Computed values

Compound	Symmetry	Theory	Formation energy [eV per atom]
CaLa2Mg3	P4/mmm	r2SCAN	-0.11
C₉H₇BrCuN₃O₂	P-1	r²SCAN+rVV10	-0.20